We ran r2SCAN+rVV10 on Bi1 P2 Se6 Tl1 in No. 14 and found that its E<sub>f</sub> is -0.30 eV per atom.
We ran DFT-r2SCAN on wurtzite BeSe and found that its E<sub>f</sub> is -0.93 eV per atom.
When As4 Ge1 Se7 in No. 164 is calculated with rev-vdW-DF2, the E<sub>f</sub> is -0.14 eV per atom.
We ran DFT-PBEsol on fcc Sn and found that its E<sub>f</sub> is 0.03 eV per atom. When Sn (grey tin, Fd-3m) is measured, the formation enthalpy is -2.09 kJ/mol (298 K, relative to white tin).